crystal & symmetry & system & theory & result & experimental value \\
\hline
δ-SnAu & No. 194 & -1% uniaxial deformation along [0001] & rev-vdW-DF2 & lowest optical-branch frequency at the BZ center (negative for an imaginary mode) 46.61 cm⁻¹ & - \\
ZrHfSi & No. 46 & - & DFT (PBEsol) & formation enthalpy -0.8 eV atom⁻¹ & - \\
GaCu$_3$Zr$_2$ & No. 166 & - & r2SCAN meta-GGA & magnetic moment per atom 0.4 Bohr magnetons per atom & - \\
Al$_2$Ga$_4$SbAs$_5$ & No. 5 & - & HSE06 hybrid DFT & formation enthalpy 0.0 eV atom⁻¹ & - \\
Al$_4$PtCuTa$_4$ & No. 38 & - & HSE12 & electronic density of states near the Fermi level (within about 0.2 eV) 0.403 states/eV per atom & - \\
ferroelectric LiTaO3 & R3c & -3% uniaxial strain along [0001] & HSE06 hybrid DFT & calculated smallest direct gap 4.989 eV & unstrained LiTaO3 (R3c): smallest direct gap 4.9 eV (298 K) \\
SnGe & C2/m & - & r2SCAN meta-GGA & electronic density of states near the Fermi level (within about 0.2 eV) 0.015 states/eV per atom & - \\
Ca3HfZr2N6 & C2/m & - & PET-MAD-S 1.6 (machine-learned potential) & bulk modulus B 169 GPa & - \\
SnMgSeO$_6$ & No. 149 & - & DFT-LDA & formation enthalpy -1.7 eV atom⁻¹ & - \\
LiICl$_2$ & No. 166 & - & HSE03 & volume per atom 38 A^3/atom & - \\
Nb$_4$N$_4$S$_3$O & No. 1 & - & r2SCAN meta-GGA & D$_{calc}$ 5.441 g/cm³; average distance from each atom to its closest neighbor 2.129 Å; cell parameter a 5.220 Å; b 5.395 Å; unit cell dimension c 6.001 Å; mean nearest-neighbour (NN) distance of oxygen for a coordination number of 3 2.147 Å & - \\
SiGeO4 & Pnc2 & - & r2SCAN+D3(BJ)-ATM & maximum zone-centre phonon frequency ω$_{max}$ of the modelled cell 883.8 cm⁻¹; energy relative to the composition-weighted average of GeO$_2$ and SiO$_2$ in their Pbcn forms 20.69 meV per atom & - \\